Simulation summary

formula & system & theory & mean Z* of N normal to the c axis [e] & mean Born effective charge of nitrogen parallel to the c axis [e] \\
\hline
wurtzite Al0.67Sc0.33N doped with 16.7% Y on the cation sites & (0001) film at +1% biaxial strain, one quasi-random Al24Sc16Y8N48 cell & r2SCAN+rVV10 & -2.89 & -3.07 \\
Mg/V co-substituted wurtzite AlN with cation-site fractions of 33.3% Mg and 16.7% V & stress-free, one quasi-random Al24Mg16V8N48 cell & r2SCAN+rVV10 & -2.55 & -2.73 \\